Simulation summary

- Ca3MgS4 [Pm-3m]: r2SCAN+rVV10 computed minimum direct energy gap 2.63 eV
- RbHfAsS [R3m, no. 160]: r2SCANh computed minimum direct energy gap 2.08 eV, computed Eg^SOC 1.07 eV, D_calc 6.01 g/cm^3, energy above the convex hull of competing phases 33 meV atom⁻¹
- CuAlSeS [I2₁2₁2₁, no. 24]: hybrid DFT (HSE06) computed minimum direct energy gap 2.66 eV, computed Eg^SOC 2.64 eV
- BaLa₂ZnTe₅ [I4/mcm, no. 140]: hybrid DFT (HSE06) computed minimum direct energy gap 0.76 eV, computed Eg^SOC 0.71 eV, D_calc 6.19 g/cm^3, energy above the convex hull of competing phases 54 meV atom⁻¹
- Ag₂CuAsO₄ [P1, no. 1]: hybrid DFT (HSE06) computed minimum direct energy gap 1.67 eV, computed Eg^SOC 1.05 eV
- CdZn₃(SeH)Se₃Cl [P2₁/m, no. 11]: HSE06+D3 computed minimum direct energy gap 2.65 eV, computed Eg^SOC 2.55 eV, D_calc 4.89 g/cm^3, energy above the convex hull of competing phases 26 meV atom⁻¹
- Be₇C₂N₂ [Fd3̄m, no. 227]: hybrid DFT (HSE06) computed minimum direct energy gap 2.30 eV
- Bi10Ge4O23 [P1]: hybrid DFT (HSE06) computed minimum direct energy gap 3.54 eV
- CaAu₂HfO₄ [C2/c, no. 15]: hybrid DFT (HSE06) computed minimum direct energy gap 3.48 eV, computed Eg^SOC 3.19 eV
- Bi₂Se₂S [Pnma, no. 62]: HSE06+D3 computed minimum direct energy gap 1.42 eV, computed Eg^SOC 0.92 eV, D_calc 7.95 g/cm^3, energy above the convex hull of competing phases -2 meV atom⁻¹
- CsTh₂As₂P [P3m1, no. 156]: r2SCAN+rVV10 computed minimum direct energy gap 1.11 eV
- AgInSeS [I212121]: hybrid DFT (HSE06) computed minimum direct energy gap 1.23 eV
- Cs₈RaTi₂O₉ [P1, no. 1]: hybrid DFT (HSE06) computed minimum direct energy gap 2.96 eV
- cadmium orthosilicate [R3̄, no. 148]: hybrid DFT (HSE06) computed minimum direct energy gap 3.45 eV, computed Eg^SOC 3.45 eV, D_calc 4.87 g/cm^3, energy above the convex hull of competing phases 28 meV atom⁻¹
- VSbO₅ [P4₁2₁2, no. 92]: hybrid DFT (HSE06) computed minimum direct energy gap 3.61 eV, computed Eg^SOC 3.61 eV
- AgZnInTe3 [Cm]: hybrid DFT (HSE06) computed minimum direct energy gap 1.02 eV